When the (110) surface of ZrTiN2 (P4/mmm) (6.6 Å film) is calculated with PBEsol, the density of states within about 0.2 eV of the Fermi energy is 0.425 states/eV per atom. We ran PBE on the (100) facet of dinickel boride (Ni₂B) (I4/mcm) (7.5 Å thick) and found that its density of states within about 0.2 eV of the Fermi energy is 0.701 states/eV per atom.